crystal  symmetry  system  theory  remark  result
reaction Co(tmeda)Cl* → CoCl* + tmeda* on Co(0001)  -  tmeda: tetramethylethylenediamine  harmonic transition-state theory on r2SCAN+rVV10//rev-vdW-DF2  the same calculation in rev-vdW-DF2 missed its lab check on barriers; a pose with a barely broken bond is lower; no saddle, and the path may rise further  log10 k<sub>fwd</sub> (s⁻¹) at 200 °C 2.7; log10 k<sub>fwd</sub> (s⁻¹) at 300 °C 4.6; log10 k<sub>fwd</sub> (s⁻¹) at 400 °C 5.9
Zr–O bond scission in Zr(OH)<sub>3</sub>-OZr(OH)<sub>3</sub>, a molecular model of ZrO<sub>2</sub>, via acidic hydrolysis with H<sub>3</sub>O⁺ in water  -  hydrolysis in 1 M etchant with 3 extra explicit solvent waters  LC-ωPBE-D3(BJ)/SMD//B3LYP-D4  this method missed its lab check; the change with temperature is unreliable; the metal has fewer neighbors than in many solids, so may react far more easily than its film; the metal may hold too few waters; ωB97M-V's barriers on metals are below measured ones; forms with a further bridge, which can be much lower, were left out  log10 of the pseudo-first-order Eyring rate constant per bond in s⁻¹ at 80 °C and 1 mol/L etchant 5.1; log10 of the pseudo-first-order Eyring rate constant per bond in s⁻¹ at 160 °C and 1 mol/L etchant 6.4
N_O-H complex near the a-Al<sub>2</sub>O<sub>3</sub>/a-InGa<sub>3</sub>Zn<sub>2</sub>O<sub>8</sub> interface  -  6.3 Å from interface 1 on the amorphous InGa<sub>3</sub>Zn<sub>2</sub>O<sub>8</sub> side  DFT-HSE06  one site in one model; the passivant doesn't stay bonded at the defect; includes a wider rearrangement of the stack; an unsure charge correction; this method missed its lab check  +6/+5 trap level above the valence band edge of amorphous InGa<sub>3</sub>Zn<sub>2</sub>O<sub>8</sub> 1.64 eV
silanol-terminated SiO<sub>2</sub> (α-cristobalite, (101) face) with 4.9 single ≡Si–OH sites per nm²  -  O atom (in C3H9O5Si; bonded to O and Si) of the adsorbed product of the step O-SiMe(OMe)2* + O3 → O-Si(OMe)2(OOOMe)* (earlier: SiMe(OMe)3 binds at O-H and loses OMe as MeOH), 0.61 nm⁻² coverage  r2SCAN on r2SCAN+rVV10 geometries  the product may have lower forms  initial-state Bader charge of O (no core hole) -0.87 e
MoP  P-6m2, No. 187  freestanding NW (wire axis ∥ [0001], D = 2.05 nm), modeled as a periodic Mo<sub>37</sub>P<sub>36</sub> cell of 73 atoms  DFT-r2SCAN  not checked against measurements; magnetic here, unlike the bulk, perhaps spuriously  energy per atom relative to the bulk crystal at 0 K (excess atoms referenced to Mo metal) 0.425 eV/atom; excess energy normalised by nominal surface area (T = 0 K, extra atoms referred to molybdenum metal) 2.42 J/m^2
amorphous In-Ga-Zn oxide (In:Ga:Zn = 1:3:6)  -  H atom (neighbours Zn at 1.58 Å (which has 3 O), In at 2.23 Å (5 O); nearest O at 2.47 and 2.54 Å) at interstitial H (charge -1; as H on metal; nearest metals Zn at 1.6 Å, In at 2.2 Å, Zn at 2.6 Å, Ga at 2.7 Å and Ga at 3.1 Å)  LAK on r2SCAN geometries  such values missed their lab check, which had only other elements; a learned potential made the glass; usually not the lowest form at this charge; includes a lasting rearrangement of the glass  electric quadrupole coupling constant C_Q of the ²H nucleus 0.079 MHz; asymmetry parameter of the nuclear quadrupole interaction 0.10
adsorbate-free (10-10) surface of wurtzite-type ZnO  -  reaction GaMe3 → GaMe2* + Me* (dissociative adsorption), 1.34 nm² surface cell  r2SCAN+rVV10  this method missed its lab check on barriers; a lower path may exist  activation energy with respect to the adsorbed reactant 0.49 eV; relative energy of the transition state (zero = separated reactants) -1.29 eV; activation energy of the reverse reaction 0.56 eV
amorphous In-Ga-Zn-O (In:Ga:Zn = 4:1:1)  -  Zn atom (bonded to 4 O at 1.97 to 2.06 Å), quenched structure 6, no defects  LAK on r2SCAN geometries  such values missed their lab check; a learned potential made the glass  nuclear quadrupole coupling constant C_Q of ⁶⁷Zn 16.9 MHz
amorphous Ga-Zn oxide (Ga:Zn = 1:5)  -  O atom (bonded to 4 Zn at 1.94 to 1.97 Å), defect-free, quenched sample 3  r2SCAN with semicore states  such values missed their lab check; a learned potential made the glass  ¹⁷O C_Q 1.71 MHz
amorphous In-Zn mixed oxide with a molar In-to-Zn ratio of 1:5  -  O atom (neighbours Zn at 1.90 Å (which has 4 O), Zn at 1.93 Å (4 O), Zn at 1.97 Å (3 O), In at 2.22 Å (6 O); 3.11 Å from the defect) at interstitial H (charge -1; as H on metal; nearest metals Zn at 1.6 Å, In at 1.9 Å, Zn at 2.2 Å, Zn at 3.1 Å and In at 3.2 Å)  HSE06 on r2SCAN geometries  such values missed their lab check; a learned potential made the glass; usually not the lowest form at this charge; includes a lasting rearrangement of the glass  ¹⁷O C_Q -2.13 MHz; asymmetry parameter of the nuclear quadrupole interaction 0.72
HfF<sub>4</sub>(100)  -  ligand transfer F* + Ga(CH3)3 → CH3* + GaF(CH3)2, which hands CH3 to a top Hf atom (originally bonded to 6 F), 1.52 nm² surface cell  rev-vdW-DF2//r2SCAN+rVV10  not checked against measurements  adsorption energy of the reactant in the initial state, negative when bound -0.76 eV; reaction energy from the separated reactants to the separated products 0.94 eV; energy of the adsorbed products relative to the separated reactants, before desorption -0.77 eV; desorption energy of the gaseous reaction product 1.71 eV
reaction WOF<sub>4</sub> + CH<sub>3</sub>CH(CH<sub>3</sub>)OH → WO(CH<sub>3</sub>CH(CH<sub>3</sub>)O)F<sub>3</sub> + HF in the gas phase  -  -  PW6B95-D3(BJ)//ωB97X-D3(BJ)  the same calculation in ωB97M-V missed its lab check on activation energies  singlet TS enthalpy relative to isolated reactants (T = 298 K) -6.9 kJ mol⁻¹